Computed values

CaAgCuSi₂ in #119, (1 0 0)-oriented surface, film 4.1 angstroms in thickness; PBEsol; surface energy σ 1.18 J/m^2
Ta₃Nb₂V₂N₇ in #156, bismuth dopant on a tantalum site (site 3 of 3), doped with 8.33% bismuth; SOGGA; computed electronic gap between occupied and empty levels 0.000 eV
La₉Ga₄ in #87, (0 0 1)-oriented surface, film 7.6 angstroms in thickness; PBEsol; near-Fermi-level density of states (DOS, window half-width ≈ 0.2 eV) 1.317 states/eV per atom
TaMo₃Se₆Te₂ in #8; HSE06; near-Fermi-level density of states (DOS, window half-width ≈ 0.4 eV) 0.299 states/eV per atom